Computed values

| formula | space group | system | functional | resistivity–mean free path product for transport along a, constant-λ approximation [×10⁻¹⁶ Ω m²] | resistivity–mean free path product for transport along c, constant-λ approximation [×10⁻¹⁶ Ω m²] | resistivity-mean free path product ρλ in the constant-λ approximation (from the orientationally averaged conductivity) [×10⁻¹⁶ Ω m²] |
|---|---|---|---|---|---|---|
| LaRh2P2 | P4/nmm | r2SCAN structure | r²SCAN with spin–orbit coupling | 15.6 | 38.3 | 19.4 |